PET-OMat-S (machine-learned potential) gives Ta₂AsP in Imm2 (+0.5% (001) biaxial strain) an E(ε) − E(0) of 0.952 meV per atom and a mean in-plane stress (negative in compression) of 1.765 GPa. DFT (LDA) predicts that MgZnO₂ (magnesium zinc oxide) in P4/mmm (-0.75% (001) biaxial strain) has an E(ε) − E(0) of 1.008 meV per atom and a mean in-plane stress (negative in compression) of -2.377 GPa.